Calculated properties

Within DD-PBE0 on HSE06 geometries, Al on Ge's site next to N on O's site in alpha-quartz GeO2 (P3121) (charge +1, spin 1/2, about C1 symmetry, nucleus: O with 1 Al at 1.70 Å and 1 Ge at 1.71 Å, 2.56 Å from the atom with the most spin) is found to have an a_iso(¹⁷O) of -17.8 MHz, an anisotropic part b of the ¹⁷O hyperfine interaction (A∥ = a_iso + 2b) of -2.42 MHz, a ¹⁷O quadrupolar coupling constant CQ of -5.39 MHz and a N↑ − N↓ in the atom's Voronoi cell of 0.015 electrons.

The recoil ejection of H2S from the surface of monolayer of MoS2, then modified (added H: 8.6 per nm²) (kick along the outward normal to the group H2S as a whole, which has 1 S-Mo bond to the surface and whose S lies 0.66 Å below the highest atom, 1.40 nm² cell at 0 K, one trajectory after a recoil of 0.1942 eV) was studied in r2SCAN molecular dynamics, where its increase in potential energy at t = 57.99 fs equals 0.08 eV, its increase in potential energy at t = 130.59 fs equals -0.09 eV, its increase in potential energy at t = 185.59 fs equals -0.26 eV, its increase in potential energy at t = 225.19 fs equals -0.39 eV, its increase in potential energy at t = 260.39 fs equals -0.40 eV and its increase in potential energy at t = 297.79 fs equals -0.37 eV.

An In atom (bonded to 6 O at 2.07 to 2.25 Å) in amorphous In-Ga-Zn-O (In:Ga:Zn = 3:1:1) (defect-free, quenched sample 5) was studied in HSE06 on r2SCAN geometries (remark: such values missed their lab check, which had only other elements; a learned potential made the glass), where its C_Q (e²qQ/h) of ¹¹⁵In equals -205 MHz.

an O vacancy near the interface of GeO2 on Ge(111) (2.3 Å into the amorphous GeO2 from interface 1, at a site bonded to 2 Ge) was studied in HSE06 (remark: one site in one model; one charge is only metastable; the carrier is trapped on other atoms nearby; this method missed its lab check), where its (0/-2) charge transition level above the Ge VBM equals 1.18 eV, its (0/-2) charge transition level below the CBM of Ge equals -0.52 eV, its thermodynamic transition level ε(0/-2) relative to the valence band maximum of amorphous GeO2 equals 4.55 eV and its CTL (0/-2) depth below the a-GeO2 CBM equals 0.64 eV.

Within PBE0-D3(BJ)/SMD//B3LYP-D4, the aqueous oxidation of the Ge-H bond of GeH2(SiH3)-H (a SiGe cluster model) by H2O2 with HCl (3 further explicit waters, etchant at 1 mol/L, its parts already together, one-step oxidation) (remark: this method missed its lab check; the change with temperature is unreliable; B3LYP-D4 and ωB97M-V disagree, so the saddle may be misplaced; ωB97M-V's barriers for Ge and SiGe are far above those from measured etch rates) is found to have a base-10 logarithm of the per-bond Eyring rate in s⁻¹ at 80 °C and a pre-associated etchant concentration of 1 mol L⁻¹ of -4.0.

The reaction Ge-Se + HBr → Ge-Br + H-Se of one molecule with one Ge-Se bond in GeSe2 with an amorphous structure (at one 2.51 Å bond picked as typical, with the attacked Ge bonded to 3 Se and 1 Ge, and the leaving Se to 3 Ge at angles of 105° and 111° to the bond) was studied in transition-state theory on r2SCAN+rVV10 (remark: not checked against measurements; a learned potential made the glass; the highest of 2 saddles; a higher saddle may lie on the way; no tunnelling or back reaction), where its log10 of the pre-exponential factor in s⁻¹ at 25 °C, including the zero-point contribution equals 13.5, its log₁₀ of the elementary-step rate constant in s⁻¹ once the molecule has reached the bond, at 400 °C equals 3.0, its lg r at 400 °C (reaction frequency r per bond in s⁻¹, gas uptake equilibrated at 1 bar) equals -0.6, its log10 of the pre-exponential factor in s⁻¹ at 400 °C, including the zero-point contribution equals 13.1, its log₁₀ of the elementary-step rate constant in s⁻¹ once the molecule has reached the bond, at 900 °C equals 7.2 and its lg r at 900 °C (reaction frequency r per bond in s⁻¹, gas uptake equilibrated at 1 bar) equals 2.3.

Within HSE06, an O atom (bonded to 1 Ga at 1.81 Å and 2 Zn at 1.92 to 1.93 Å; 5.3 Å from the defect's centre; 0.3 Å into the amorphous InGa3Zn2O8 from the interface) at an O vacancy (charge 0; 1.1 Å into the amorphous HfO2 from the interface) in a stack of non-crystalline HfO2 layer over a non-crystalline InGa3Zn2O8 underlayer (remark: one small model of the interface) is found to have a q_IAO(O) in the ground state of -1.12 e.

Within r²SCAN, the recoil ejection of O from the surface of bare tetragonal SrTiO3(001), TiO2-ended (kick along the outward normal to the O atom, which has 2 O-Sr and 2 O-Ti bonds to the surface and is outermost, 1.21 nm² cell at 0 K) (remark: not checked against measurements) is found to have a single-point removal energy of neutral O with no geometry optimization of 8.81 eV.

CCHCH2O* dissociation to CH2CHC* + O* at the (111) surface of platinum was studied in harmonic transition-state theory on optB88-vdW//rev-vdW-DF2 (remark: the same calculation in rev-vdW-DF2 missed its lab check on barriers), where its log₁₀ of the forward rate constant kf (s⁻¹) at 200 °C equals 2.1, its log₁₀ of the forward rate constant kf (s⁻¹) at 300 °C equals 4.1, its log₁₀ of the forward rate constant kf (s⁻¹) at 400 °C equals 5.5 and its common logarithm of the rate constant of the back reaction in s⁻¹ per site, at 300 °C and unit coverages equals 3.3.

A zinc vacancy in zinc-blende ZnSe (F-43m) (net spin 1 μB at charge +1 and 0 μB at charge 0) was studied in HSE06 + one-dimensional multiphonon theory (remark: the same atoms are lower as another defect; from an extrapolated curve; near or past the s-wave limit, so it only shows fast capture; such values missed their lab check badly, and real capture can be far faster), where its σp(T = 300 K) for direct multiphonon capture of a hole at a defect of charge 0 equals 2.9e-14 cm², its σp(T = 150 K) for direct multiphonon capture of a hole at a defect of charge 0 equals 2.4e-14 cm², its σp(T = 450 K) for direct multiphonon capture of a hole at a defect of charge 0 equals 2.7e-14 cm², its hole trapping coefficient at 300 K via direct multiphonon emission, trap charge state 0 prior to capture equals 3.5e-07 cm³/s and its thermal activation energy of σp near 300 K, hole capture by the defect in charge state 0 equals 0.00 eV.

Within HSE06 (relaxed in HSE06), hydrogen interstitial (H_i) in amorphous In-Si oxide with In:Si = 14:1 (mean over sites) (remark: a learned potential made the glass; not checked against measurements) is found to have an Em,min for one proton hop to another O, q = +1 of 0.63 eV.

H2* → 2 H* on Al/Co-terminated CoAl(110) with 7.7 CH3 per nm² preadsorbed (0.91 nm² cell) was studied in optB88-vdW//rev-vdW-DF2 (remark: the same calculation in rev-vdW-DF2 missed its lab check on clean surfaces' barriers; it may split as it lands), where its activation energy (Ea) relative to the adsorbed reactant state equals 1.29 eV.